First-principles data

DFT-r2SCAN run on CoPtP in P4/nmm, (111) surface, no spin finished: surface energy σ = 1.40 J/m2
DFT-r2SCAN run on orthorhombic NH4AgZn2F6(100) slab in Pmn2_1, No. 31 finished: surface energy σ = 0.46 J/m2
DFT-r2SCAN run on monoclinic hafnium(IV) nitride(110) slab in P2/c, No. 13 finished: surface energy σ = 1.46 J/m2
DFT-r2SCAN run on rhombohedral AlNiSi(01-12) slab in R-3m, No. 166, NSP calculation finished: surface energy σ = 1.64 J/m2
DFT-r2SCAN run on Ca2Pd9Hg in P4/mmm, (112) surface finished: surface energy σ = 1.19 J/m2
DFT-PBEsol run on LiPt2Be in Fm-3m, (110) surface finished: surface energy σ = 1.92 J/m2
DFT-r2SCAN run on rhombohedral AuCa2O2Cl(10-14) slab in R-3m, No. 166 finished: surface energy σ = 0.63 J/m2
DFT-r2SCAN run on monoclinic Ga2Pt3Si4(100) slab in C2/m, No. 12 finished: surface energy σ = 1.22 J/m2
r2SCAN+rVV10 run on B3AsP2 in Cc, (13-3) surface finished: surface energy σ = 2.12 J/m2
DFT-r2SCAN run on Y2ReIr3 in R-3m, (11-23) surface finished: surface energy σ = 2.15 J/m2
DFT-r2SCAN run on Y5TaWO12 in P-1, (02-1) surface finished: surface energy σ = 1.27 J/m2
r2SCAN+U+rVV10 run on monoclinic Ti2Mn2F15(100) slab in P2_1, No. 4 finished: surface energy σ = 0.20 J/m2
DFT-r2SCAN run on double perovskite PtNiLa2O6(011) slab finished: surface energy σ = 1.40 J/m2
DFT-r2SCAN run on orthorhombic NbTi3LaN5(106) slab in Pmmn, No. 59 finished: surface energy σ = 1.20 J/m2
DFT-PBEsol run on hexagonal AlNi2Mg3La3(10-10) slab in P-62m, No. 189, NSP calculation finished: surface energy σ = 0.98 J/m2
DFT-r2SCAN run on Be11PdSe12 in P321, (01-11) surface finished: surface energy σ = 0.00 J/m2
r2SCAN+rVV10 run on triclinic HfGe7Si4Se24(2-10) slab in P1, No. 1 (remark: may be polar) finished: surface energy σ = 0.61 J/m2
DFT-r2SCAN run on tetragonal GaFe9(130) slab in P4/m, No. 83 finished: surface energy σ = 2.38 J/m2
DFT-r2SCAN run on chalcopyrite lithium gallium telluride(211) slab finished: surface energy σ = 0.42 J/m2
DFT-r2SCAN run on orthorhombic WIn18N20(120) slab in Pmn2_1, No. 31 finished: surface energy σ = 1.38 J/m2
DFT-r2SCAN run on tetragonal Sc6GeN5(001) slab in P4mm, No. 99 finished: surface energy σ = 0.32 J/m2
DFT-r2SCAN run on BiSbSiO6 in P312, (0001) surface finished: surface energy σ = 0.82 J/m2
DFT-r2SCAN run on monoclinic LuBa2BO2N2(111) slab in C2/m, No. 12 (remark: may be polar) finished: surface energy σ = 0.90 J/m2
r2SCAN+rVV10 run on triclinic Tl4SiCS6(-121) slab in P-1, No. 2 (remark: perhaps lowered by a distortion) finished: surface energy σ = 0.23 J/m2